[ωB97M-V//ωB97X-D3(BJ)] gas-phase dissociative ionization e⁻ + VHEt3 → VHEt2 + C2H5⁺ + 2 e⁻ (remark: not checked against measurements): thermochemical threshold at 0 K = 9.72 eV
[r²SCAN + one-dimensional multiphonon theory with HSE06 coupling] diamond cubic Si, nearest-neighbor Si_{i}–Sb_{Si} pair, net spin 1 μB at charge 0 and 0 μB at charge -1 (remark: it has rearranged away from the named sites; other routes probably dominate; such values missed their lab check badly, and real capture can be far faster): direct nonradiative multiphonon electron capture cross section at T = 300 K, initial charge state 0 = 2.1e-17 cm²
[r2SCAN] Ti3SiC2 (space group P63/mmc), vacancy-assisted Hf migration, on Si's site, paired with a vacancy of Si (remark: not checked against measurements): vacancy–solute binding energy, positive for attraction = -0.07 eV
[HSE06 on r²SCAN geometries] α-Ga2O3 (R-3c) with H on 2.08% of the O sites (1.3×10²¹ cm⁻³), periodic array of neutral dopants, at the undoped r2SCAN lattice, no spin-orbit coupling (remark: not checked against measurements; the Fermi level is uncertain): EF − E_CBM = 0.964 eV
[PBEsol] Nb (space group Im-3m), diffusion of the Au_{Nb}-Va_{Nb} complex, path: the lowest for long-range travel (remark: this method makes the host too soft in shear; an unconfirmed saddle; this method missed its lab check): energy barrier to migration with the cell volume changed hydrostatically by -1.5% = 1.015 eV, energy barrier to migration with the cell volume changed hydrostatically by +1.5% = 0.988 eV, lowest migration barrier over all orientations under -2% biaxial strain in the (110) plane = 0.905 eV, lowest migration barrier over all orientations under +2% biaxial strain in the (110) plane = 0.936 eV, diffusion barrier for the most favourable orientation under uniaxial [100] loading, strain -1% = 1.004 eV, diffusion barrier for the most favourable orientation under uniaxial [100] loading, strain +1% = 1.008 eV
[r²SCAN+rVV10 on rescaled rev-vdW-DF2 geometries] diffusion of subsurface F toward the Si-terminated ZrSi2(021) surface, axes c < a < b, 1.6 F atoms/nm², from its most stable site up to 2.58 Å deep to that on the surface (remark: not checked against measurements): overall activation energy (no ZPE) = 0.39 eV
[PBEsol] Co_2 on unpassivated Ge(100) p(2×2) (buckled-dimer reconstruction), lowest form found, including any reaction with the surface (remark: the same calculation in r2SCAN+rVV10 missed its lab check; an atom lies within the surface; it reacts with the surface, and a lower structure may well be missing): formation energy per atom relative to the bulk metal = 0.26 eV
[rev-vdW-DF2] bare Al(111), ordered monolayer of the carboxylic acid C3H6O2 (R-COOH → RCOO* + ½ H2, R = ethyl), 3.63 molecules per nm², 1 per cell (remark: this kind of calculation missed its lab check): SAM thickness (uncoated surface's top atom to molecules' top atom, H atoms excluded) = 4.8 Å
[DD-PBE0 on HSE06 geometries] B1 MgO, nearest-neighbor Va_{Mg}–F_{O} pair, charge +2, spin 3/2, about C2v symmetry, nucleus: O with 6 Mg at 2.08 to 2.14 Å, 5.12 Å from the atom with the most spin, mean of 2 alike (remark: HSE06, which gave the structure, may spread the hole too far): isotropic hyperfine parameter a for ¹⁷O = -0.81 MHz, A_dip(¹⁷O) (A∥ = A_iso + 2A_dip) = -1.54 MHz, e²qQ/h for ¹⁷O = -0.73 MHz, Voronoi atomic spin population ρ = 0.024 electrons
[r2SCAN] In-Ga-Zn oxide (amorphous, 3:2:1 metal atomic ratio), Ga atom (bonded to 5 O; to 4 O without the defect; 3.98 Å from the defect) at an O vacancy holding one H (charge -1; as H on metal; the missing O was bonded to 2 In, 1 Ga and 1 Zn; nearest metals Zn at 1.8 Å, Ga at 2.0 Å, In at 2.2 Å, In at 2.6 Å and In at 3.3 Å) (remark: such values missed their lab check; a learned potential made the glass; it may ionize in a larger cell; metals trap two of the electrons, and in HSE06 such forms are almost never as stable as charge +1; includes a lasting rearrangement of the glass): ⁷¹Ga QCC (C_Q) = 8.8 MHz, electric field gradient asymmetry parameter = 0.57
[HSE06] ordinary O atom close to the interface between HfO2 and the underlying Si(001), 0.1 Å into the amorphous HfO2 from interface 2, the lower (001) face of Si against HfO2, total charge +1, reaction: H in a bond of the channel → H on the interface's O (remark: one path at one site in one model; an end point may not be fully relaxed; more than one step, with one saddle converged; not checked against measurements): forward barrier height = 1.44 eV
[rev-vdW-DF2//r²SCAN+rVV10] α-cristobalite SiO2(101) with a single-silanol density of 4.9 nm⁻², reaction Al-O-H* + AlMe3 → Al-O-AlMe2* + CH4 (next cycle's ligand exchange; following O-H* + AlMe3 → O-AlMe2* + CH4 and then O-AlMe2* + H2O → O-AlMe(OH)* + CH4 and then O-AlMe(OH)* + H2O → O-Al(OH)2* + CH4; the grafted Al is bonded to one O and one OH of the surface), 1.63 nm² cell (remark: not checked against measurements; the reference surface relaxed to a lower form; the starting fragment isn't quite the equation's): E_ads before reaction (negative = bound) = -1.39 eV, net energy change from isolated reactants to isolated products = -1.45 eV, reaction energy ΔE at the best site sampled, with reactants and products at infinite separation = -1.72 eV, energy of reaction with all products still adsorbed, relative to the isolated reactants = -1.63 eV, E_des of the gas-phase product = 0.18 eV
[PBE0-D3(BJ)/SMD//B3LYP-D4] aqueous cleavage of the Si-N bond of Si(OPO(OH)2)(OH)2-NHSiH3 (a cluster model of nitride in phosphoric acid) by water (helped by NH3), 3 further explicit waters, etchant at 1 mol/L, an alternative to the lowest path found, associative path (remark: this method missed its lab check; ωB97M-V's Si-N barriers are far below those from measured etch rates): Δ‡G at 25 °C (greatest increase from the reactants or any preceding local minimum) = 62.7 kJ/mol
[PBEsol ΔSCF on r²SCAN+rVV10 geometries] bare Cu(111), O atom (bonded to C and Sn, and to Cu of the surface; one of 2 alike) of intact adsorbed Sn(OMe)4, coverage 1.14 per nm² (remark: its lab check passed, but had no case like this; partly dissociated, with a bond stretched by over 18%): O 1s core-level binding energy (CLBE, Fermi-level reference, aligned to one measured peak) = 530.58 eV
[r²SCAN on HSE06 geometries] wurtzite GaN (space group P63mc), nearest-neighbor Mn_{Ga}–Ge_{Ga} pair, charge +1, spin 2, about C1 symmetry, nucleus: Ga with 4 N at 1.93 to 1.97 Å, 3.18 Å from the atom with the most spin: ⁶⁹Ga nuclear quadrupole coupling eQV_zz/h = 7.38 MHz, Voronoi atomic spin population ρ = 0.011 electrons
[harmonic transition-state theory on optB88-vdW//rev-vdW-DF2] reaction Ru(EtCp)2* → Ru(cyclo[C(CHCH3)CHCHCHCH])(EtCp)* + H* on Ru(0001) precovered with 3.8 CO per nm², 1.59 nm² cell (remark: the same calculation in rev-vdW-DF2 missed its lab check on clean surfaces' barriers; any barrier to entering the layer is left out; may be too fast, as any rise to the separated fragments isn't counted): log10 of the reactive sticking coefficient at 300 °C, neglecting site blocking by the layer = 0.0
[HSE06 on r²SCAN geometries] In-Ga-Zn oxide (amorphous, 4:1:1 metal atomic ratio), In atom (bonded to 6 O; 3.53 Å from the defect) at interstitial H (charge -1; as a hydroxyl; nearest metals Zn at 2.4 Å, In at 2.6 Å, In at 2.7 Å, In at 3.0 Å and In at 3.3 Å) (remark: such values missed their lab check, which had only other elements; a learned potential made the glass; metals trap two of the electrons, and in HSE06 such forms are almost never as stable as charge +1; includes a lasting rearrangement of the glass): ¹¹⁵In C_Q = 188 MHz
[rev-vdW-DF2] bond scission of adsorbed N2H4 that gives NH2NH* and H* on rhodium (100) (remark: not checked against measurements): reaction energy with each species adsorbed separately = -0.39 eV
[r²SCAN on r²SCAN+rVV10 geometries] amorphous HfO2 with 6.7 OH groups/nm², F atom (bonded to Si, and to Hf of the surface) of intact adsorbed SiMe3F, coverage 0.84 per nm² (remark: one small patch, and a learned potential made the glass): atoms-in-molecules (AIM) charge on F in the ground state = -0.87 e, F Bader charge (core-hole state, incl. hole charge) = -0.07 e, core-hole-induced increase in the adsorbate's Bader electron count (overestimates CT) = 0.09
[harmonic transition-state theory on rev-vdW-DF2] reaction Si2H6* → SiH3SiH2* + H* on Si-terminated PtSi(011) (axes b < a < c) precovered with 3.8 CH2CHCH2 per nm², 1.58 nm² cell (remark: this method missed its lab check on clean surfaces' barriers; the saddle has no imaginary mode on a rigid slab; the barrier may be too low, as DFT didn't follow the whole path): decadic logarithm of the forward rate coefficient in s⁻¹ at 200 °C = 4.9, decadic logarithm of the forward rate coefficient in s⁻¹ at 300 °C = 5.9, decadic logarithm of the forward rate coefficient in s⁻¹ at 400 °C = 6.6, base-10 logarithm of the per-site reverse rate constant in s⁻¹ at 300 °C and unit coverages = 2.2, log10 of the reactive sticking coefficient at 300 °C, neglecting site blocking by the layer = -6.2
[r2SCAN] 4H-SiC (space group P63mc), nearest-neighbor F_{i}–C_{i} pair, 4H polytype, charge -3 (remark: such values missed their lab check): C 1s EB(defective) − EB(pristine) in the initial-state picture for an atom 3.6 Å from the defect centre = -1.11 eV, C 1s EB(defective) − EB(pristine) in the initial-state picture for an atom 3.7 Å from the defect centre = -1.58 eV, C 1s EB(defective) − EB(pristine) in the initial-state picture for an atom 4.1 Å from the defect centre = -1.41 eV
[PBEsol on HSE06 geometries] bixbyite In2O3 (space group Ia-3), N on O's site next to Zn on In's site, charge +3, spin 1/2, on the In site with 6 O at a mean 2.19 Å, about C1 symmetry, nucleus: N with 2 O at 1.33 Å and 1 Zn at 1.93 Å, part of the defect and with the most spin: isotropic part of the nitrogen-14 hyperfine tensor = 25.3 MHz, dipolar hyperfine coupling T of ¹⁴N (A∥ = A_iso + 2T) = 31.5 MHz, ¹⁴N nuclear quadrupole coupling constant = 4.67 MHz, Voronoi atomic spin population ρ = 0.520 electrons
[RPBE] InP (space group F-43m), ordered alloy with Sb on 1 of 8 P sites, neutral In8P7Sb cell of symmetry F-43m, in shear on (111) along [11-2], other stresses relaxed: true stress in shear at 1.4% strain = 0.31 GPa, true stress in shear at 3.5% strain = 0.75 GPa, true stress in shear at 7% strain = 1.42 GPa, true stress in shear at 10.5% strain = 1.99 GPa, true stress in shear at 14% strain = 2.48 GPa, true stress in shear at 17.5% strain = 2.89 GPa
[HSE06] near-interface O vacancy in a-Al2O3/β-Ga2O3(-201), 3.3 Å into the β-Ga2O3 from interface 1, at a site bonded to 3 Ga (remark: one site in one model; this method missed its lab check): effective electron correlation energy, U_eff, of the defect in charge state +1 = -0.39 eV
[optB88-vdW//rev-vdW-DF2] Ta(CH3)(NH)Cl2(ads) → Ta(CH3)Cl2(ads) + NH(ads) on ε-TaN(10-11) (N termination) (remark: this method puts whole depositions too far uphill): reaction energy with each species adsorbed separately = 0.10 eV
[ωB97M-V/SMD//B3LYP-D4] the aqueous cleavage of the B-N bond of B(NH2)(OH)-NHB(NH2)2 (a cluster model of boron nitride) by HF, 3 further explicit waters, etchant at 1 mol/L, associative path (remark: this method missed its lab check): G_rel of the reactant complex (RC) at 25 °C, with the infinitely separated reactants set to zero = 11.1 kJ/mol, Gibbs free energy of the first transition state (B-F bond formation) relative to the separated reactants at 25 °C = 34.8 kJ/mol, free energy of intermediate 1 (adduct) at 25 °C with respect to the separated reactants = -15.6 kJ/mol, ΔG(IM2) relative to isolated reactants (adduct, T = 25 °C) = 13.7 kJ/mol, free energy of adduct intermediate IM3 with respect to the isolated reactants at 25 °C = 1.1 kJ/mol, ΔG(TS4) vs. separated reactants (B–N cleavage, 25 °C) = 23.0 kJ/mol
[PBEsol on HSE06 geometries] monoclinic ZrO2, Y_{Zr}, charge +1, spin 1, about C1 symmetry (remark: a lower, rearranged state exists): N↑ − N↓ summed over all O atoms = 2.06 electrons, N↑ − N↓ summed over all Y atoms = -0.01 electrons, N↑ − N↓ summed over all Zr atoms = -0.06 electrons
[ωB97M-V//ωB97X-D3(BJ)] association complex formed by RhH2Cl and SiH4 in the gas phase before they exchange ligands to yield RhH3 and SiH3Cl, singlet (remark: not checked against measurements): relative enthalpy at 298 K (vs. separated reactants) = -126.8 kJ/mol
[LAK on r²SCAN geometries] amorphous indium zinc oxide with an atomic In:Zn ratio of 1:1, O atom (bonded to 4 Zn at 1.93 to 2.11 Å), defect-free, quenched sample 5 (remark: such values missed their lab check; a learned potential made the glass): C_Q (e²qQ/h) of ¹⁷O = -3.61 MHz
[harmonic transition-state theory on optB88-vdW//rev-vdW-DF2] the reaction SiH3Cl* → SiH2Cl* + H* on Si-terminated NiSi2(111) precovered with 5.2 CH2CHCH2 per nm², 1.15 nm² cell (remark: the same calculation in rev-vdW-DF2 missed its lab check on clean surfaces' barriers; the surface itself rearranges; the layer has a lower arrangement that the search missed; the layer rearranges into a higher form than its reference, and a lower one may exist; the search may have missed a lower arrangement of the layer): decadic logarithm of the forward rate coefficient in s⁻¹ at 200 °C = -5.2, decadic logarithm of the forward rate coefficient in s⁻¹ at 300 °C = -2.3, decadic logarithm of the forward rate coefficient in s⁻¹ at 400 °C = -0.3, base-10 logarithm of the per-site reverse rate constant in s⁻¹ at 300 °C and unit coverages = -5.3
[harmonic transition-state theory on optB88-vdW//rev-vdW-DF2] AlH(CH3)Cl* → AlHCl* + CH3* on Al/Ru-terminated RuAl(110) (remark: the same calculation in rev-vdW-DF2 missed its lab check on barriers; only an estimate, as no saddle converged): decadic logarithm of the forward rate coefficient in s⁻¹ at 200 °C = 8.9, decadic logarithm of the forward rate coefficient in s⁻¹ at 300 °C = 9.5, decadic logarithm of the forward rate coefficient in s⁻¹ at 400 °C = 9.8, base-10 logarithm of the per-site reverse rate constant in s⁻¹ at 300 °C and unit coverages = 9.6, log10 of the reaction probability per incident gas molecule at 300 °C = 0.0
[HSE06] hexagonal GeO2, nearest-neighbor Al_{Ge}–Al_{Ge} pair, charge -1, spin 1/2, about C1 symmetry, nucleus: Al with 4 O at 1.72 to 1.83 Å, part of the defect, 1.83 Å from the atom with the most spin, mean of 2 alike (remark: the isotropic part lacks core polarization): ²⁷Al isotropic hyperfine coupling constant = -24.9 MHz, ²⁷Al dipolar hyperfine coupling b (A∥ = a_iso + 2b) = 1.24 MHz